r²SCAN molecular dynamics predicts that one impact of a neutral 15 eV Ar atom on monolayer MoS2 (incident along the normal, aimed at a point 0.1 Å from the middle of the widest gap between the top atoms, on a line that passes 1.73 Å from S at the top and 1.87 Å from S at the top, slab at 0 K) (remark: not checked against measurements; one trajectory, not a mean) has a final translational energy E_f of scattered Ar of 5.66 eV, an energy ratio E1/E0 of the scattered Ar projectile of 37.7 %, an angle of emergence of the backscattered Ar from the normal of 0 degrees and a lab-frame scattering angle of reflected Ar w.r.t. its incident direction of 180 degrees.
r2SCAN gives Ti_Al at the unstable stacking fault along the 1/6[11-2] slip path on (111) in aluminium (Fm-3m) a distance between titanium and its closest atom, for Ti on the site nearest the fault plane of 2.743 Å, a dNN(Ti) far from the fault of 2.804 Å and a defect relaxation volume away from the fault, in the bulk-like region of 0.7 Å³.